Task: estimate the HSE06 hybrid DFT result for the point defect V_O in zirconium(IV) silicate (No. 141) (charge +1, spin 1/2, about Cs symmetry, nucleus: Zr with 7 O at 2.08 to 2.23 Å, 3.13 Å from the atom with the most spin) (remark: this charge is never the stable one).
Answer: ⁹¹Zr quadrupole coupling constant CQ -40.7 MHz, asymmetry of the EFG tensor 0.25, integrated spin magnetization in the atom's Voronoi volume 0.047 electrons, net s-electron spin within the atom's projector augmented-wave sphere 0.001 electrons, p contribution to the site's PAW-sphere spin magnetisation 0.001 electrons and d-orbital spin population in the atom's PAW sphere 0.017 electrons

Q: What does PBEsol on HSE06 geometries give for Mg_Zr-Ta_Zr in monoclinic zirconium(IV) oxide (No. 14) (charge 0, spin 1/2, about C1 symmetry, nucleus: Zr with 7 O at 2.03 to 2.27 Å, 2.2 Å from the atom with the most spin) (remark: this charge is never the stable one)?
A: The ⁹¹Zr quadrupole coupling constant CQ is 13.1 MHz and the integrated spin magnetization in the atom's Voronoi volume is -0.012 electrons.